First-principles data

Within r²SCAN with a full core hole, an O atom (neighbours Ga at 1.96 Å (which has 5 O), In at 2.16 Å (6 O), In at 2.21 Å (6 O), In at 2.26 Å (5 O)) in amorphous InGaZnO4 (cooled at 3 K/ps) (defect-free, quenched sample 6, 1 eV broadening, energy scale calibrated to ZnO's measured peak) (remark: such values missed their lab check; a learned potential made the glass) is found to have a photon energy at which the O K-edge absorption cross section first reaches 0.25 Mb of 532.09 eV, a centroid energy of the O K-edge absorption spectrum between 528 and 548 eV of 538.45 eV, an O K-edge XAS peak position (1st of 3 peaks) of 533.8 eV, a position of the 2nd of 3 oxygen K-edge absorption peaks of 537.2 eV and an energy of the 3rd of 3 absorption maxima at the oxygen K edge of 539.3 eV.

An O atom (neighbours Ga at 1.90 Å (which has 4 O), Zn at 2.10 Å (4 O), In at 2.22 Å (5 O), In at 2.26 Å (6 O); 2.76 Å from the defect) at an O vacancy (charge +2; the missing O was bonded to 2 In, 1 Ga and 1 Zn; nearest metals Zn at 2.2 Å, In at 2.3 Å, In at 2.3 Å, Ga at 2.9 Å and Ga at 3.2 Å) in amorphous indium gallium zinc oxide with an atomic ratio of In:Ga:Zn = 1:3:2 (smeared by 1 eV, energy axis anchored to the peak position measured for ZnO) was studied in LAK with a full core hole on r²SCAN geometries (remark: such values missed their lab check; a learned potential made the glass), where its photon energy at which the O K-edge absorption cross section first reaches 0.25 Mb equals 531.65 eV, its centroid energy of the O K-edge absorption spectrum between 528 and 548 eV equals 538.33 eV, its O K-edge XAS peak position (1st of 3 peaks) equals 534.6 eV, its position of the 2nd of 3 oxygen K-edge absorption peaks equals 538.8 eV and its energy of the 3rd of 3 absorption maxima at the oxygen K edge equals 541.8 eV.

An O atom (neighbours Zn at 1.92 Å (which has 4 O), Zn at 1.94 Å (4 O), Zn at 1.99 Å (4 O), Zn at 2.03 Å (4 O)) in a-GaZnO (Ga:Zn = 1:5) (pristine, quenched model 6, 1 eV broadening, energies calibrated against the measured ZnO peak) was studied in r²SCAN with half a core hole (remark: such values missed their lab check; a learned potential made the glass), where its photon energy at which the O K-edge absorption cross section first reaches 0.25 Mb equals 532.26 eV, its centroid energy of the O K-edge absorption spectrum between 528 and 548 eV equals 538.73 eV, its O K-edge XAS peak position (1st of 3 peaks) equals 535.1 eV, its position of the 2nd of 3 oxygen K-edge absorption peaks equals 538.1 eV and its energy of the 3rd of 3 absorption maxima at the oxygen K edge equals 542.1 eV.

An O atom (neighbours Zn at 2.02 Å (which has 5 O), In at 2.14 Å (6 O), In at 2.24 Å (5 O), In at 2.29 Å (5 O)) in a-InZnO (In:Zn = 5:1) (pristine, quenched model 4, 1 eV broadening, energies calibrated against the measured ZnO peak) was studied in LAK with a full core hole on r²SCAN geometries (remark: such values missed their lab check; a learned potential made the glass), where its photon energy at which the O K-edge absorption cross section first reaches 0.25 Mb equals 531.57 eV, its centroid energy of the O K-edge absorption spectrum between 528 and 548 eV equals 538.10 eV, its O K-edge XAS peak position (1st of 3 peaks) equals 533.3 eV, its position of the 2nd of 3 oxygen K-edge absorption peaks equals 537.5 eV and its energy of the 3rd of 3 absorption maxima at the oxygen K edge equals 542.0 eV.

Within r²SCAN with half a core hole, an O atom (of a hydroxyl; neighbours Ga at 1.91 Å (which has 5 O), Ga at 2.07 Å (5 O), In at 2.31 Å (6 O); H at 1.003 Å; 1.0 Å from the defect) at interstitial H (charge +1; as a hydroxyl; nearest metals Ga at 2.3 Å, Ga at 2.5 Å, Ga at 2.6 Å, In at 2.8 Å and In at 2.9 Å) in amorphous In-Ga oxide (In:Ga = 1:2) (1 eV broadening, energy scale calibrated to ZnO's measured peak) (remark: such values missed their lab check; a learned potential made the glass) is found to have a photon energy at which the O K-edge absorption cross section first reaches 0.25 Mb of 534.68 eV, a centroid energy of the O K-edge absorption spectrum between 528 and 548 eV of 540.59 eV, an O K-edge XAS peak position (1st of 2 peaks) of 538.6 eV and a position of the 2nd of 2 oxygen K-edge absorption peaks of 540.4 eV.

Within r²SCAN with half a core hole, an O atom (neighbours Ga at 1.85 Å (which has 4 O), Ga at 1.89 Å (4 O), In at 2.13 Å (5 O); 2.38 Å from the defect) at an O vacancy (charge +2; the missing O was bonded to 1 In and 2 Ga; nearest metals Ga at 1.9 Å, In at 2.2 Å, Ga at 2.3 Å, Ga at 3.2 Å and Ga at 3.3 Å) in a-InGaO (In:Ga = 1:5) (smeared by 1 eV, energy axis anchored to the peak position measured for ZnO) (remark: such values missed their lab check; a learned potential made the glass) is found to have a photon energy at which the O K-edge absorption cross section first reaches 0.25 Mb of 532.45 eV, a centroid energy of the O K-edge absorption spectrum between 528 and 548 eV of 538.99 eV, an O K-edge XAS peak position (1st of 2 peaks) of 534.2 eV and a position of the 2nd of 2 oxygen K-edge absorption peaks of 538.0 eV.

An O atom (neighbours Ga at 1.91 Å (which has 4 O), Zn at 1.97 Å (4 O), Zn at 2.09 Å (4 O), Zn at 2.21 Å (4 O)) in a-GaZnO (Ga:Zn = 1:2) (pristine, quenched model 5, 1 eV broadening, energies calibrated against the measured ZnO peak) was studied in r²SCAN with half a core hole (remark: such values missed their lab check; a learned potential made the glass), where its photon energy at which the O K-edge absorption cross section first reaches 0.25 Mb equals 532.40 eV, its centroid energy of the O K-edge absorption spectrum between 528 and 548 eV equals 538.59 eV, its O K-edge XAS peak position (1st of 3 peaks) equals 535.0 eV, its position of the 2nd of 3 oxygen K-edge absorption peaks equals 537.2 eV and its energy of the 3rd of 3 absorption maxima at the oxygen K edge equals 541.5 eV.

A hydroxyl's O at interstitial H (charge +1) in amorphous In-Ga-Zn oxide (In:Ga:Zn = 5:1:3) was studied in r²SCAN with a full core hole (remark: such values missed their lab check; a learned potential made the glass; some sites aren't minima in HSE06; some sites include a lasting rearrangement of the glass), where its site-averaged O K-edge XANES onset energy (25 sites, 0.25 Mb cross-section criterion, 1 eV broadening, energy scale aligned with the measured ZnO peak) equals 533.28 eV, its lower end of the range of oxygen K-edge onsets across 25 sites (defined at 0.25 Mb, 1 eV spectral broadening, energy axis calibrated with the measured ZnO peak) equals 532.39 eV, its upper end of the range of oxygen K-edge onsets across 25 sites (defined at 0.25 Mb, 1 eV spectral broadening, energy axis calibrated with the measured ZnO peak) equals 533.97 eV, its 1σ spread in the O K-edge onset energy across 25 sites equals 0.42 eV, its O K-edge absorption onset averaged over the 8 sites bonded to 2 In and 1 Zn (0.25 Mb threshold, 1 eV broadening, calibrated to the measured ZnO peak) equals 533.22 eV and its site-averaged O K-edge XANES onset energy (7 sites with 3 In nearest neighbors, 0.25 Mb cross-section criterion, 1 eV broadening, energy scale aligned with the measured ZnO peak) equals 532.95 eV.

Within r²SCAN with half a core hole, an O atom (neighbours Ga at 1.91 Å (which has 4 O), Ga at 1.98 Å (5 O), In at 2.28 Å (6 O), In at 2.32 Å (6 O)) in a-InGaO (In:Ga = 2:1) (pristine, quenched model 7, 1 eV broadening, energies calibrated against the measured ZnO peak) (remark: such values missed their lab check; a learned potential made the glass) is found to have a photon energy at which the O K-edge absorption cross section first reaches 0.25 Mb of 532.64 eV, a centroid energy of the O K-edge absorption spectrum between 528 and 548 eV of 538.57 eV, an O K-edge XAS peak position (1st of 3 peaks) of 535.2 eV, a position of the 2nd of 3 oxygen K-edge absorption peaks of 537.2 eV and an energy of the 3rd of 3 absorption maxima at the oxygen K edge of 538.9 eV.

Within r²SCAN with half a core hole, an O atom (neighbours Ga at 1.82 Å (which has 4 O), Zn at 1.94 Å (4 O), In at 2.13 Å (5 O)) in amorphous indium gallium zinc oxide with an atomic ratio of In:Ga:Zn = 2:3:1 (pristine, quenched model 5, 1 eV broadening, energies calibrated against the measured ZnO peak) (remark: such values missed their lab check; a learned potential made the glass) is found to have a photon energy at which the O K-edge absorption cross section first reaches 0.25 Mb of 532.06 eV, a centroid energy of the O K-edge absorption spectrum between 528 and 548 eV of 538.84 eV, an O K-edge XAS peak position (1st of 2 peaks) of 533.9 eV and a position of the 2nd of 2 oxygen K-edge absorption peaks of 536.8 eV.

Within LAK with a full core hole on r²SCAN geometries, an O atom (neighbours Zn at 1.96 Å (which has 4 O), Zn at 2.05 Å (4 O), In at 2.22 Å (6 O), In at 2.24 Å (5 O)) in a-InZnO (In:Zn = 1:2) (pristine, quenched model 1, 1 eV broadening, energies calibrated against the measured ZnO peak) (remark: such values missed their lab check; a learned potential made the glass) is found to have a photon energy at which the O K-edge absorption cross section first reaches 0.25 Mb of 531.28 eV, a centroid energy of the O K-edge absorption spectrum between 528 and 548 eV of 538.58 eV, an O K-edge XAS peak position (1st of 2 peaks) of 532.7 eV and a position of the 2nd of 2 oxygen K-edge absorption peaks of 537.9 eV.

Within r²SCAN with a full core hole, the mean spectrum of 8 random O atoms in a-GaZnO (Ga:Zn = 1:1) (pristine, quenched model 2, 1 eV broadening, energies calibrated against the measured ZnO peak) (remark: such values missed their lab check; a learned potential made the glass) is found to have a photon energy at which the O K-edge absorption cross section first reaches 0.25 Mb of 532.30 eV, a centroid energy of the O K-edge absorption spectrum between 528 and 548 eV of 538.77 eV, an O K-edge XAS peak position (1st of 2 peaks) of 534.2 eV and a position of the 2nd of 2 oxygen K-edge absorption peaks of 537.1 eV.